First-principles data

We ran DFT-r2SCAN on Ge2Ni3Sr (0001) (space group No. 194) (without spin polarization) and found that its specific surface energy is 1.19 J/m².

When Al4BaNi (001) (space group No. 51) (without spin polarization) is calculated with DFT-r2SCAN, the specific surface energy is 0.72 J/m².